Simulation summary

DFT (r2SCAN) predicts that CsUO3 (Pm-3m) has a mass density of 8.24 g cm⁻³, an energy relative to competing phases of -12 meV/atom and a cohesion energy of 6.04 eV/atom.
r2SCAN+U predicts that La4Cu2O9 (Pbcn) has a mass density of 6.19 g cm⁻³ and an energy relative to competing phases of 11 meV/atom.
DFT (r2SCAN) gives LiGa2Al4SnAs7 (R3m) a mass density of 4.24 g cm⁻³, an energy relative to competing phases of 8 meV/atom and a cohesion energy of 3.53 eV/atom.
DFT (r2SCAN) predicts that Nb5TcGe4 (P4/m) has a mass density of 8.67 g cm⁻³, an energy relative to competing phases of 91 meV/atom, a cohesion energy of 5.80 eV/atom and a density of states at the Fermi energy of 0.55 per eV per atom.